Calculations on the (0001) face of TaCo2Ni (R-3m, No. 166) (6.2 Å thick layer) with LDA+SOC yield a vacuum work function of 5.3 eV.

With vdW-DF2, we obtain for the (1 1 0) face of Sr5Ca (P4/mmm, No. 123) (13.1 Å thick layer) a vacuum work function of 2.8 eV.

With HSEsol, we obtain for the (1 1 0) face of BaAs3 (P2_1/c, No. 14) (9.9 Å thick layer) a vacuum work function of 3.6 eV.

Calculations on the (1 0 0) face of Zr2WGe2 (P4/mbm, No. 127) (13.6 Å thick layer) with DFT-PBEsol yield a vacuum work function of 4.0 eV.

With DFT (r2SCAN), we obtain for the (1 0 0) face of Mg7Sn (I4/mmm, No. 139) (11.2 Å thick layer) a vacuum work function of 3.8 eV.

With r²SCAN+rVV10, we obtain for the (11-20) face of Hf2Ni4ZnAl (P-3m1, No. 164) (10.1 Å thick layer) a vacuum work function of 4.5 eV.

With DFT (r2SCAN), we obtain for the (0 0 1) face of Y2GaTe (Cmcm, No. 63) (4.1 Å thick layer) a vacuum work function of 2.9 eV.

Calculations on the (1 0 0) face of PdAu4In (C2/m, No. 12) (13.0 Å thick layer) with DFT (LDA) yield a vacuum work function of 4.9 eV.

With HSE12, we obtain for the (10-10) face of Sc6RuGa2 (P-62m, No. 189) (19.8 Å thick layer) a vacuum work function of 3.2 eV.

With hybrid DFT (HSE06), we obtain for the (0 0 1) face of HfZr2Cr2N5 (C2/m, No. 12) (9.8 Å thick layer) (remark: doubtful) a vacuum work function of 2.0 eV.

Calculations on the (010) surface of W7Ag (Cmmm) (4.4 Å film) with r²SCAN+rVV10+SOC yield a vacuum work function of 4.7 eV.

Calculations on the (10-10) face of TaIrCo (P6_3/mmc, No. 194) (11.0 Å thick layer) with DFT (r2SCAN) yield a vacuum work function of 3.8 eV.

Calculations on a (110) film of TiTaMnIr (about 9 Å thick) with DFT (LDA) yield a vacuum work function of 4.8 eV.

With DFT-PBEsol, we obtain for a (110) surface slab of La2AgCu (about 8 Å thick, with magnesium in place of the outermost silver) a vacuum work function of 3.2 eV.

With vdW-DF-cx, we obtain for the (11-20) face of BaRhPd2Ga4 (R-3m, No. 166) (10.6 Å thick layer) a vacuum work function of 3.5 eV.

With DFT-PBEsol, we obtain for the (0 1 0) face of Pd5Te (C2/m, No. 12) (7.9 Å thick layer) a vacuum work function of 4.6 eV.

Calculations on the (1 0 0) face of V3W2Mo3 (Immm, No. 71) (6.1 Å thick layer) with r²SCAN+SOC yield a vacuum work function of 4.1 eV.

With rVV10, we obtain for an ultrathin sheet of MnRuSe2 (P-4m2, No. 115) (layer count 2) a vacuum work function of 4.4 eV.

With DFT (r2SCAN), we obtain for the (1 0 0) face of V2Pt3Pd (Cmmm, No. 65) (7.7 Å thick layer) a vacuum work function of 5.0 eV.

Calculations on the (1 1 0) face of inverse Heusler Mn2CoGa (6.0 Å thick layer) with DFT (r2SCAN) (remark: doubtful) yield a vacuum work function of 4.4 eV.

Calculations on the (11-20) surface of HfTa2MoC3 (R3m) (7.8 Å film) with hybrid DFT (HSE06) yield a vacuum work function of 3.8 eV.

Calculations on a (100) surface slab of CaCo2Si2 (with a thickness of about 10 Å) with hybrid DFT (HSE06) yield a vacuum work function of 4.0 eV.

With DFT-PBEsol, we obtain for the (001) surface of Sc2Ti2CBi2 (I4/mmm) (22.3 Å film) a vacuum work function of 3.2 eV.

With HISS+SOC, we obtain for a (100) surface slab of Ca6GaAl (approximately 13 Å in thickness, {110}-oriented in the parent tetragonal frame, zinc in place of the outermost aluminum) a vacuum work function of 2.9 eV.